First-principles data

Formula & Space group & System & Theory & Remark & Result \\
\hline
amorphous Ga-Zn oxide (Ga:Zn = 1:2) & - & Zn atom (with a share of the trapped electrons; neighbours O at 1.97, 2.00 and 2.03 Å; nearest metal Ga at 2.37 Å; 2.61 Å from the defect) at interstitial H (charge -1; as a hydroxyl; nearest metals Zn at 2.4 Å, Zn at 2.5 Å, Zn at 2.6 Å, Zn at 2.6 Å and Ga at 3.2 Å) & r²SCAN ΔSCF & not checked against measurements; a learned potential made the glass; metals trap two of the electrons, and in HSE06 such forms are almost never as stable as charge +1; includes a lasting rearrangement of the glass; without the cell's charged background, about 0.2 eV higher per unit of positive charge & Zn 2p binding energy relative to the average for zinc in the defect-free film -0.38 eV \\
amorphous GaZnO_x (Ga/Zn = 1/5) & - & Zn atom (with a share of the trapped electrons; neighbours O at 2.01, 2.07 and 2.16 Å; nearest metal Zn at 2.44 Å; 1.72 Å from the defect) at an O vacancy (charge 0; the missing O was bonded to 4 Zn; nearest metals Zn at 1.5 Å, Zn at 1.7 Å, Zn at 2.4 Å, Zn at 2.9 Å and Zn at 3.0 Å) & r²SCAN ΔSCF & not checked against measurements; a learned potential made the glass; includes a lasting rearrangement of the glass & Zn 2p binding energy relative to the average for zinc in the defect-free film -0.35 eV \\
amorphous In-Zn oxide (In:Zn = 1:3) & - & Zn atom (neighbours O at 2.00, 2.02 and 2.08 Å; H at 1.62 Å; nearest metal Zn at 2.68 Å; 1.62 Å from the defect) at an O vacancy with one H 3.0 Å away (charge -1; as H on metal; the missing O was bonded to 1 In and 3 Zn; the metals nearest to the vacant site are Zn at 1.4 Å, Zn at 1.5 Å, In at 2.1 Å, Zn at 2.5 Å and Zn at 3.2 Å) & r²SCAN ΔSCF & not checked against measurements; a learned potential made the glass; it may ionize in a larger cell; metals trap two of the electrons, and in HSE06 such forms are almost never as stable as charge +1; without the cell's charged background, about 0.2 eV higher per unit of positive charge & Zn 2p binding energy relative to the average for zinc in the defect-free film 0.35 eV \\
amorphous InZnO_x (In/Zn = 1/5) & - & Zn atom (with a share of the trapped electrons; neighbours O at 1.95, 2.02 and 2.02 Å; nearest metal In at 2.55 Å; 4.16 Å from the defect) at interstitial H (charge -1; as a hydroxyl; nearest metals Zn at 2.4 Å, Zn at 2.4 Å, Zn at 2.7 Å, Zn at 2.7 Å and Zn at 3.0 Å) & HSE06 ΔSCF on r²SCAN geometries & not checked against measurements; a learned potential made the glass; it may ionize in a larger cell; metals trap two of the electrons, and in HSE06 such forms are almost never as stable as charge +1; includes a lasting rearrangement of the glass; without the cell's charged background, about 0.2 eV higher per unit of positive charge & Zn 2p binding energy relative to the average for zinc in the defect-free film -0.21 eV \\
amorphous InZnO_x (In/Zn = 1/2) & - & Zn atom (with a share of the trapped electrons; neighbours O at 1.96, 2.04 and 2.17 Å; nearest metal Zn at 2.48 Å; 4.04 Å from the defect) at interstitial H (charge -1; as a hydroxyl; nearest metals Zn at 2.5 Å, Zn at 2.6 Å, Zn at 2.6 Å, In at 2.7 Å and In at 2.7 Å) & r²SCAN ΔSCF & not checked against measurements; a learned potential made the glass; it may ionize in a larger cell; metals trap two of the electrons, and in HSE06 such forms are almost never as stable as charge +1; includes a lasting rearrangement of the glass; without the cell's charged background, about 0.2 eV higher per unit of positive charge & Zn 2p binding energy relative to the average for zinc in the defect-free film -0.01 eV \\
amorphous In-Ga-Zn-O (In:Ga:Zn = 4:1:1) & - & Zn atom (neighbours O at 1.97, 2.09, 2.12 and 2.21 Å; H at 1.64 Å; nearest metal In at 2.79 Å; 1.64 Å from the defect) at interstitial H (charge -1; as H on metal; nearest metals Zn at 1.6 Å, In at 1.9 Å, Ga at 2.8 Å, In at 2.9 Å and Ga at 3.0 Å) & r²SCAN ΔSCF & not checked against measurements; a learned potential made the glass; usually not the lowest form at this charge; includes a lasting rearrangement of the glass; without the cell's charged background, about 0.2 eV higher per unit of positive charge & Zn 2p binding energy relative to the average for zinc in the defect-free film 0.28 eV \\
amorphous In-Ga-Zn-O (In:Ga:Zn = 3:1:1) & - & Zn atom (neighbours O at 2.11, 2.14, 2.15, 2.23 and 2.26 Å; H at 1.80 Å; nearest metal Zn at 3.10 Å; 1.8 Å from the defect) at an O vacancy holding one H (charge -1; as H on metal; the missing O was bonded to 2 In, 1 Ga and 1 Zn; nearest metals Zn at 2.0 Å, Ga at 2.1 Å, In at 2.3 Å, In at 2.5 Å and In at 3.2 Å) & LAK ΔSCF on r²SCAN geometries & not checked against measurements; a learned potential made the glass; it may ionize in a larger cell; metals trap two of the electrons, and in HSE06 such forms are almost never as stable as charge +1; without the cell's charged background, about 0.2 eV higher per unit of positive charge & Zn 2p binding energy relative to the average for zinc in the defect-free film 0.01 eV \\
amorphous GaZnO_x (Ga/Zn = 1/1) & - & Zn atom (neighbours O at 1.96, 1.97, 2.04 and 2.05 Å; nearest metal Zn at 2.65 Å; 3.93 Å from the defect) at an O vacancy (charge +2; the missing O was bonded to 2 Ga and 1 Zn; nearest metals Ga at 3.0 Å, Zn at 3.0 Å, Ga at 3.0 Å, Ga at 3.0 Å and Ga at 3.7 Å) & HSE06 ΔSCF on r²SCAN geometries & not checked against measurements; a learned potential made the glass; includes a lasting rearrangement of the glass; without the cell's charged background, about 0.2 eV higher per unit of positive charge & Zn 2p binding energy relative to the average for zinc in the defect-free film 0.14 eV \\
InGaZnO$_4$ with an amorphous structure & - & Zn atom (neighbours O at 2.08, 2.13, 2.15 and 2.15 Å; H at 1.58 Å; nearest metal Zn at 2.73 Å; 1.58 Å from the defect) at an O vacancy with one H 2.7 Å away (charge -1; as H on metal; the missing O was bonded to 1 In and 3 Zn; the metals nearest to the vacant site are In at 1.4 Å, Zn at 2.2 Å, Zn at 2.4 Å, Zn at 3.0 Å and In at 3.2 Å) & LAK ΔSCF on r²SCAN geometries & not checked against measurements; a learned potential made the glass; metals trap two of the electrons, and in HSE06 such forms are almost never as stable as charge +1; includes a lasting rearrangement of the glass; without the cell's charged background, about 0.2 eV higher per unit of positive charge & Zn 2p binding energy relative to the average for zinc in the defect-free film 0.15 eV \\
amorphous In-Ga-Zn-O (In:Ga:Zn = 1:3:6) & - & Zn atom (neighbours O at 1.89, 1.95 and 2.02 Å; H at 1.71 Å; nearest metal Zn at 2.86 Å; 1.71 Å from the defect) at interstitial H (charge -1; as H on metal; nearest metals Zn at 1.7 Å, Zn at 1.8 Å, Zn at 1.9 Å, Zn at 2.4 Å and Ga at 3.1 Å) & HSE06 ΔSCF on r²SCAN geometries & not checked against measurements; a learned potential made the glass; usually not the lowest form at this charge; includes a lasting rearrangement of the glass; without the cell's charged background, about 0.2 eV higher per unit of positive charge & Zn 2p binding energy relative to the average for zinc in the defect-free film 0.25 eV \\
zincblende ZnS & F-43m, no. 216 & pair made of a chlorine-for-sulfur substitution and a sulfur vacancy ($\mathrm{Cl_{S}}$–$\mathrm{V_{S}}$), charge +1, atom: Zn with 2 S at 2.47 Å, 1 Cl at 2.85 Å and 2 Zn at 2.85 Å, 1.5 Å from the defect & PBEsol ΔSCF on r²SCAN geometries & such values missed their lab check, which had only other elements & Zn 2p core-level shift relative to the perfect crystal 0.57 eV \\
amorphous In-Ga-Zn-O (In:Ga:Zn = 1:1:4) & - & Zn atom (with a share of the trapped electrons; neighbours O at 2.01, 2.05 and 2.08 Å; nearest metal Zn at 2.44 Å; 4.5 Å from the defect) at interstitial H (charge -1; as a hydroxyl; nearest metals Zn at 2.3 Å, Zn at 2.5 Å, Zn at 2.5 Å, Zn at 2.6 Å and Zn at 2.9 Å) & r²SCAN ΔSCF & not checked against measurements; a learned potential made the glass; metals trap two of the electrons, and in HSE06 such forms are almost never as stable as charge +1; includes a lasting rearrangement of the glass; without the cell's charged background, about 0.2 eV higher per unit of positive charge & Zn 2p binding energy relative to the average for zinc in the defect-free film 0.10 eV \\
amorphous In-Ga-Zn-O (In:Ga:Zn = 5:1:6) & - & Zn atom (neighbours O at 1.93, 1.95 and 1.96 Å; H at 1.73 Å; nearest metal Zn at 3.00 Å; 1.73 Å from the defect) at an O vacancy holding one H (charge -1; as H on metal; the missing O was bonded to 2 In and 2 Zn; nearest metals Zn at 2.0 Å, In at 2.0 Å, Zn at 2.2 Å, In at 2.4 Å and Zn at 3.1 Å) & r²SCAN ΔSCF & not checked against measurements; a learned potential made the glass; it may ionize in a larger cell; metals trap two of the electrons, and in HSE06 such forms are almost never as stable as charge +1; without the cell's charged background, about 0.2 eV higher per unit of positive charge & Zn 2p binding energy relative to the average for zinc in the defect-free film 0.06 eV \\
amorphous Al$_2$O$_3$ on an amorphous InGaZn$_4$O$_7$ substrate & - & Zn atom (bonded to 1 N at 1.88 Å and 2 O at 1.96 to 2.11 Å; bonded to the added N; 2.8 Å into the amorphous InGaZn4O7 from the interface) at an O vacancy with added N (charge -1; 2.1 Å into the amorphous InGaZn4O7 from the interface) in a stack & HSE06 ΔSCF & atoms' shifts narrowly missed their lab check; one small model of the interface & ΔBE (Zn 2p, same atom, with defect minus without) -0.90 eV \\
amorphous In-Ga-Zn-O (In:Ga:Zn = 1:3:2) & - & Zn atom (neighbours O at 1.90, 1.95, 2.00 and 2.03 Å; nearest metal Zn at 2.88 Å; 3.94 Å from the defect) at interstitial H (charge +1; as a hydroxyl; nearest metals Zn at 2.3 Å, Ga at 2.3 Å, Zn at 2.8 Å, Ga at 2.9 Å and Ga at 3.0 Å) & LAK ΔSCF on r²SCAN geometries & not checked against measurements; a learned potential made the glass; includes a lasting rearrangement of the glass; without the cell's charged background, about 0.2 eV higher per unit of positive charge & Zn 2p binding energy relative to the average for zinc in the defect-free film 0.30 eV \\